{"compound": "In2GaAlO6", "space_group": "P1", "system": "neutral In vacancy (6-fold site), 30-atom cell", "method": "GGA-PBEsol", "net spin moment of the cell [μB]": 3, "largest spin moment on one atom [μB]": 0.537}
{"compound": "ordered BiI0.75Br0.25", "space_group": "Cm, no. 8", "system": "Pb_Bi (site 3 of 4), 1 in 12", "method": "BLYP+D3", "remark": "doubtful", "net spin moment of the cell [μB]": 0.499, "largest spin moment on one atom [μB]": 0.186}